{"formula": "trirutile NiTa2O6", "case": "point defect Ag_Ta, 25% Ag", "xc": "r2SCAN+rVV10", "computed widest gap near the Fermi level [eV]": 0.867, "computed gap between filled and empty levels [eV]": 0.248}
{"formula": "Rb3O4F", "sg": "I4/mmm, no. 139", "xc": "SevenNet-l3i5 (machine-learned potential)", "volume [Å³ per atom]": 21.8}